Calculated properties

An In dopant on a Ga site in LaPd2Ga intermetallic (R-3m, No. 166) (1 in 8) was studied in r²SCAN+SOC (remark: doubtful: it includes the strain energy of another functional's geometry), where its substitution energy equals 0.25 eV. Within DFT-PBEsol, ordered In0.4Ga0.6P0.8As0.2 (Imm2, No. 44) is found to have a formation energy of -0.29 eV per atom. Within optB88-vdW, a (100) slab of SrIrBN (P4/nmm, No. 129) (5.6 Å film) is found to have a density of states within about 0.2 eV of the Fermi level of 0.358 states/eV per atom. A (100)-oriented film of iridium monoboride (about 8 Å thick, with Rh for the outermost Ir) was studied in DFT-PBEsol, where its work function equals 5.08 eV. The (110) surface of Mn3Co (Fm-3m) (4.0 Å film) was studied in PBEsol+DMFT, where its largest lasting moment of a d shell in the paramagnet equals 3.893 μB and its largest instantaneous moment of a d shell equals 3.971 μB. An Ag dopant on a Zn site in Sc4Ir2PdZn intermetallic (R-3m, No. 166) (1 in 4) was studied in DFT (LDA) (remark: doubtful: it includes the strain energy of another functional's geometry), where its substitution energy equals 0.15 eV. A (110) slab of CoAg2Al2 intermetallic (I4mm, No. 107) (14.6 Å film) was studied in vdW-DF2, where its magnetic moment equals 0.12 μB per atom. Within DFT-r2SCAN, a (101) slab of MoPt intermetallic (P4/mmm, No. 123) (4.5 Å film) is found to have a calculated band gap of 0.00 eV. Within DFT-HSE06, an Ir dopant on a Mg site in akimotoite (magnesium metasilicate) (1 in 14) (remark: doubtful) is found to have a calculated widest gap near the Fermi level of 1.955 eV. When undoped MgSiO3 (enstatite, Pbca) is measured, the band gap is 8.8 eV (300 K, normal-incidence specular reflectance). Mg3Y3PtPd2 intermetallic (P31m, No. 157) was studied in LAK, where its density of states within about 0.4 eV of the Fermi level equals 0.670 states/eV per atom. Within DFT-PBEsol, Ni5AgIn9 intermetallic (P31m, No. 157) is found to have a bulk modulus of 105 GPa. Within DFT-HSE06, the (0001) surface of Mg3Pd4Al2 (P-3m1) (8.4 Å film) (remark: doubtful: it includes the strain energy of another functional's geometry) is found to have a surface energy of 0.89 J/m². A Si dopant on an As site (site 2 of 3) in CuSn2As3 (copper tin arsenide) (Cc, No. 9) (1 in 18) was studied in DFT-r2SCAN, where its substitution energy equals 0.73 eV. Within DFT-r2SCAN, Y substituting for La (site 1 of 2) in La6Sb5Se (C2/m) (1 in 18) is found to have a density of states within about 0.4 eV of the Fermi level of 0.239 states/eV per atom. A (10-10) slab of rhenium trioxide (P6/mmm, No. 191) (15.4 Å film) was studied in vdW-DF-cx, where its calculated band gap equals 0.00 eV. When bulk ReO3 (Pm-3m) is measured, the band gap is 0 eV (metallic, no gap). Within BLYP+D3, a (100) slab of ordered CdS0.5Te0.5 (Pmn2_1, No. 31) (10.9 Å film) (remark: doubtful: it includes the strain energy of another functional's geometry) is found to have a surface energy of 0.49 J/m². Within DFT-PBEsol, a (0001) slab of MoPt3Ni3 intermetallic (P6_3/m, No. 176) (4.3 Å film) is found to have a density of states within about 0.2 eV of the Fermi level of 1.250 states/eV per atom. A (100) slab of SrScHfPt2 intermetallic (I-4m2, No. 119) (4.5 Å film) was studied in DFT-PBEsol, where its density of states within about 0.2 eV of the Fermi level equals 1.018 states/eV per atom. Nb2CrB2 (P4/mbm) was studied in DFT-PBEsol, where its formation energy equals -0.69 eV per atom. Within r²SCAN+rVV10, ordered NbMoS1.5Se2.5 (Cm, No. 8) is found to have a density of states within about 0.4 eV of the Fermi level of 0.328 states/eV per atom. ordered Sc0.5In0.5N (Pmc2_1, No. 26) was studied in DFT-PBEsol, where its hole mass (harmonic mean over directions) equals 1.592 m_e, its shear modulus (Hill average) equals 43.58 GPa, its Young's modulus (Hill average) equals 118.4 GPa, its Poisson's ratio (Hill average) equals 0.358, its longitudinal speed of sound in a polycrystal equals 6.114 km/s and its transverse speed of sound in a polycrystal equals 2.874 km/s. Within DFT (LDA), a neutral vacancy on the Ge sublattice (next to 4 Si) in Ge3Si2C (I-4m2, No. 119) (54-atom cell, from the pure elements) is found to have a formation energy of 1.48 eV. Nb5Pd2 intermetallic (I4/mmm, No. 139) was studied in DFT-r2SCAN, where its formation energy equals -0.20 eV per atom. Within DFT-r2SCAN, a (110) slab of Y3ZnGa2 intermetallic (P4/mmm, No. 123) (7.4 Å film) (remark: doubtful: the cell's symmetry or starting geometry may have kept it from a lower structure) is found to have a surface energy of 1.15 J/m².